| Formula | Space group | Case | Functional | Remark | Result |
|---|---|---|---|---|---|
| A15 Cr | - | substitutional Sb (14-fold site), 1 in 32 | MS-PBEl | - | N(E) within ~0.4 eV of EF 0.754 states/eV per atom |
| Ba2CoN2 | - | slab cut parallel to the (001) plane, about 13 Å thick (on the ordered crystal's own axes) | HSE06 | - | maximum site-projected spin moment 0.929 Bohr magnetons |
| rhombohedral BaLaTe2 | R3m, rhombohedral | neutral La on the Ba site, 28-atom cell | r²SCAN | - | mean outward displacement of first-shell atoms from the defect site -0.100 Å; greatest distance moved by any host atom 0.112 Å |
| Sc4P3Se | Pm-3m | - | r²SCAN | - | isotropic Poisson ratio (VRH) 0.218; polycrystalline longitudinal sound velocity 7.147 km s⁻¹; polycrystalline shear wave velocity 4.290 km s⁻¹; ΘD (elastic) 528.7 K |
| hexagonal La2Cu3Al(10-10) | P63/mmc, hexagonal | 9.6 Å film | vdW-DF2 | doubtful: it includes the strain energy of another functional's geometry | specific surface energy 0.9 J m-2 |
| triclinic Au3Cu7Ga4 | P-1, triclinic | neutral Ga vacancy (next to 3 Au and 7 Cu), 28-atom cell, from the pure elements | GGA-PBEsol | - | E_f 1.2 eV |
| Sc2Pd2Ag | P4/mbm | neutral Sc vacancy, 30-atom cell | r²SCAN | - | N(E) within ~0.4 eV of EF 0.547 states/eV per atom |
| orthorhombic BaMo2F8(010) | Immm, orthorhombic | 8.3 Å film | HSEsol | not the ground state | theoretical electronic band gap 3.3 eV |
| rhombohedral GaBSb2 | R3m, rhombohedral | - | GGA-PBEsol | - | lattice parameter a 3.994 Å; c-axis length 19.98 Å |
| tetragonal Cr4ZnGaS8 | I-4m2, tetragonal | neutral Zn interstitial, 28-atom cell | HSE06 | - | N(E) within ~0.4 eV of EF 0.123 states/eV per atom; spin polarisation near the Fermi level 66.56 %; total magnetic moment per cell 25.7 Bohr magnetons; maximum site-projected spin moment 3.430 Bohr magnetons |
| K3Na3AsP2H3 | R3 | - | GGA-PBEsol | - | orientationally averaged effective hole mass (harmonic average) 0.967 mₑ; isotropic shear modulus μ (Hill approximation) 9.09 GPa; modulus of elasticity (Hill average) 23.35 GPa; ω_max(Γ) of the simulation cell 2143 cm^-1; ΔE_mix vs. P3m1 KNaPH and P3m1 KNaAsH 0.713 meV/atom; isotropic Poisson ratio (VRH) 0.284 |
| orthorhombic IrSbS(100) | Pca21, orthorhombic | 9.0 Å film | GGA-PBEsol | - | VBM depth below vacuum 4.8 eV |
| rhombohedral Al6BP7 | R3m, rhombohedral | Se on the P site (site 4 of 7), 1 in 21 | DD-RSH-CAM | - | theoretical widest band gap in the vicinity of the Fermi level 1.357 eV; maximum site-projected spin moment 0.042 Bohr magnetons |
| rhombohedral Cs2InBiI6 | R-3, rhombohedral | Sb on the Bi site, 1 in 4 | GGA-PBEsol | - | energy of substitution 0.4 eV |
| Sn2Te3 | R-3m | - | r²SCAN+rVV10 | - | N(E) within ~0.4 eV of EF 0.473 states/eV per atom |
| tetragonal Ga3BP4 | P-4m2, tetragonal | Cd on the Ga site (site 2 of 2), 1 in 12 | LDA | doubtful | total magnetic moment per cell 0.217 Bohr magnetons; maximum site-projected spin moment 0.041 Bohr magnetons |
| monoclinic ZrTi2V3C6 | C2/m, monoclinic | - | r²SCAN | - | N(E) within ~0.4 eV of EF 0.397 states/eV per atom |
| tetragonal Sr2IrNiO6(100) | I4/m, tetragonal | 8.2 Å film | LDA | doubtful: it includes the strain energy of another functional's geometry | specific surface energy 1.4 J m-2 |
| purple plague (AuAl2) | Fm-3m, cubic | (311) surface, 12.7 Å film | vdW-DF2 | - | electron work function 4.8 eV |
| UNI | P4/nmm | sheet, 1 layer | rVV10 | - | maximum site-projected spin moment 1.594 Bohr magnetons |
| Ti6V2CN3 | Cm | - | GGA-PBEsol | - | N(E) within ~0.4 eV of EF 0.626 states/eV per atom |
| MnB4 | - | slab cut parallel to the (010) plane, about 11 Å thick, with C for the outermost B | PBEsol+DMFT | - | largest long-lived d-shell local moment in the paramagnetic state 0.657 Bohr magnetons; largest unscreened (instantaneous) d-shell local moment 1.999 Bohr magnetons; quasiparticle mass renormalization 1.676 |
| monoclinic RbAuSeS2(010) | C2/c, monoclinic | 12.4 Å film | r²SCAN+D4 | - | electron affinity (EA) 2.6 eV |
| Mg5CdS6 | C2/m | (010) surface, 5.5 Å film | r²SCAN | - | VBM depth below vacuum 4.6 eV |